LiPaO<sub>3</sub> (R-3m) | r²SCAN+rVV10 | total magnetic moment per atom: 0.00 μB per atom
GaSb structure | PBEsol | formation energy with respect to the binary compounds: 0.0 meV per atom
Sr<sub>5</sub>Ni<sub>3</sub>Al<sub>2</sub>O<sub>14</sub> (C2) | r2SCAN | average volume per atom: 11.8 Å³ per atom
ZrCu4Ga2Al6 (Immm) | PBE | ρ<sub>calc</sub>: 5.53 g/cc | formation energy ΔE<sub>cp</sub> relative to the most competing phases: 72 meV per atom | cohesive energy: 3.77 eV per atom | total density of states (TDOS) at E<sub>F</sub>: 0.36 per eV per atom
(001) beta-CuN<sub>3</sub> surface | r²SCAN+rVV10 | ionization energy: 4.02 eV
Ti2N2S (P-3m1) | r2SCAN | total magnetic moment per atom: 0.00 μB per atom
Li<sub>2</sub>Al<sub>2</sub>TeO<sub>7</sub> (R32) | r²SCAN+rVV10 | heat of formation: -2.15 eV per atom
Li3Mg2SbTe2 (P3m1) | r2SCAN | average volume per atom: 26.5 Å³ per atom